Simulation summary

We ran ωB97M-V//ωB97X-D3(BJ) on the gas-phase dissociation ZrF4(PH3)⁺ (in loosely held pieces) → ZrF4 + PH3⁺ (remark: not checked against measurements) and found that its D(0 K) is 0.48 eV. When an In atom (bonded to 4 O at 1.98 to 2.22 Å) in amorphous In-Ga-Zn-O (In:Ga:Zn = 5:1:6) (defect-free, melt-quenched sample 3) is calculated with HSE06 on r2SCAN geometries (remark: such values missed their lab check, which had only other elements; a learned potential made the glass), the C_Q (e²qQ/h) of ¹¹⁵In is -490 MHz. When a 3-atom Al cluster on Co(0001) (lowest form found, unreacted with the surface) is calculated with RPBE (remark: the same calculation in r2SCAN+rVV10 missed its lab check), the Eb = [n E_adatom/slab − E_cluster/slab − (n − 1) E_slab]/n is 0.32 eV, the detachment energy of one atom to an isolated adatom is 0.67 eV, the energy per atom above the bulk-metal reference is -0.28 eV and the mean adsorption energy per atom relative to free atoms (positive = exothermic) is 3.44 eV. We ran PBE0-D3(BJ)//ωB97X-D3(BJ) on the gas-phase dissociative ionization e⁻ + nPrCHO → CH3CH2CH2CO⁺ + H + 2 e⁻ (parent molecule: butanal) and found that its reaction threshold energy from thermochemistry at 0 K is 10.34 eV. We ran r2SCAN meta-GGA on a substitutional ruthenium impurity at the zirconium site in ZrB2 (P6/mmm, hexagonal) (remark: not checked against measurements; may not be converged with the cell's size) and found that its solution energy of Ru relative to bulk Ru and bulk Zr is 4.62 eV. We ran ωB97M-V//r2SCAN+rVV10 on the reaction Ga* + 3 F* → Ga vacancy + GaF3(g) at a top Ga atom (originally bonded to 5 F) on amorphous GaF3 model (1.39 nm² supercell) (remark: not checked against measurements; one site of one small amorphous model) and found that its desorption energy (E_des) of the etch product is 2.98 eV. We ran HSE06 hybrid DFT on a substitutional hafnium impurity at the arsenic site in As2Se3 (C2/m, monoclinic) (4i lattice site bonded to 6 Se, mean bond length 2.68 Å, formation energies referenced to the elements in their standard phases) (remark: a hybrid suits this metal reservoir poorly; not checked against measurements) and found that its formation energy (EF = Eg/2) is -4.05 eV, its lowest-formation-energy charge state at midgap is 1 e, its E_form at the VBM (q = +1) is -4.56 eV and its E_form at the VBM (q = -1) is -2.92 eV. We ran rev-vdW-DF2 on substitutional N at the Ni site 1.7 Å below the Ni/Si-terminated NiSi(111) surface (lattice parameters b < a < c, N moves off the lattice site on relaxation) and found that its Δz of N from the topmost clean-surface atoms (positive outward) is 0.21 Å, its off-center displacement of N is 2.01 Å, its distance between N and the closest Si atom is 1.74 Å, its Bader effective charge of N is -2.15 e and its maximum displacement of the host atoms is 0.72 Å. When the reaction AlH(CH3)Br* → Al(CH3)Br* + H* on Al-terminated Al3Ti(110) is calculated with rev-vdW-DF2 (remark: this method missed its lab check), the barrier height from the adsorbed reactant to the transition state is 0.16 eV and the ETS relative to the gas-phase reactant is -1.69 eV. When the product complex of the gas-phase ligand exchange MoO2Cl2 + Al(N(CH3)2)3 → MoO2(N(CH3)2)Cl + Al(N(CH3)2)2Cl (S = 0) is calculated with r2SCAN-D4//ωB97X-D3(BJ) (remark: not checked against measurements), the ΔH(298 K) relative to separated reactants is -225.1 kJ mol⁻¹. We ran PBE0-D3(BJ)//ωB97X-D3(BJ) on electron-impact cracking of SiOBr gas to SiO⁺ + Br + 2e⁻ (remark: not checked against measurements) and found that its reaction threshold energy from thermochemistry at 0 K is 12.87 eV. When the gas-phase dissociation NbOCl3⁻ → NbCl3⁻ + O is calculated with ωB97M-V//ωB97X-D3(BJ) (remark: not checked against measurements; unsure, as CCSD(T) disagrees), the D(0 K) is 7.46 eV. When a Zn atom (bonded to 4 O; to 5 O without the defect; 2.53 Å from the defect) at an O vacancy (charge +2; the missing O was bonded to 1 In, 1 Ga and 2 Zn; nearest metals Ga at 1.9 Å, In at 2.1 Å, Zn at 2.5 Å, Zn at 2.5 Å and In at 3.7 Å) in InGaZnO4 quenched into the amorphous state at 3 K ps⁻¹ is calculated with r2SCAN meta-GGA (remark: not checked against measurements; a learned potential made the glass; without the cell's charged background, about 0.2 eV higher per unit of positive charge; with the core hole its sign may differ), the initial-state chemical shift of the Zn 1s binding energy from its mean in the defect-free film is 0.37 eV and the ΔEB(Zn 1s, initial state) with respect to the same site in the defect-free cell is 0.31 eV. When the etch step (*Ge)2(*GeH)GeH + H2O(g) → (*Ge)2(*GeH)Ge(OH) + H2(g) (H2O replacing H) on H-Ge(100) surface (2×1, 1 H on each dimer atom) (cell area 1.28 nm²) is calculated with HSE06-D3(BJ)//r2SCAN+rVV10 (remark: its k-points omit Γ, so the gap may be too wide), the E_LUMO of the reacted slab (E_vac = 0, any gas product removed) is -3.39 eV. We ran r2SCAN+rVV10 on a lone iridium adatom at an A step on Ir(111) whose edge has manganese in every second site (remark: this method missed its lab check on barriers; the adatom is metastable, as it's lower once it enters or rearranges the surface; the added element's arrangement is assumed) and found that its diffusion barrier for hops on the terrace above the step is 0.398 eV, its step-edge diffusion barrier (hopping along the step's foot) is 1.402 eV, its activation energy for hopping down over the step edge, starting at the upper edge is 1.021 eV, its ES barrier for descent by hopping, E_saddle(step) − E_saddle(terrace) is 0.355 eV, its step-descent barrier by exchange, from the upper step edge is 0.111 eV and its Ehrlich–Schwoebel barrier for exchange (step-descent saddle energy minus terrace saddle energy) is -0.556 eV. When an O atom (bonded to 1 In, 2 Ga and 1 Zn; 3.29 Å from the defect) at interstitial H (charge +1; as a hydroxyl; nearest metals In at 2.5 Å, Ga at 2.6 Å, In at 2.7 Å, In at 2.7 Å and In at 2.8 Å) in amorphous In-Ga-Zn-O (In:Ga:Zn = 3:1:1) is calculated with r2SCAN meta-GGA (remark: such values missed their lab check; a learned potential made the glass; the sign means little, as η is near 1), the oxygen-17 quadrupolar coupling C_Q is 1.61 MHz and the EFG tensor asymmetry is 0.98.